1. Cd3S2Te2Zn (P3m1), pressurized to 4.5 GPa: hybrid DFT (HSE06) calculated band gap 1.03 eV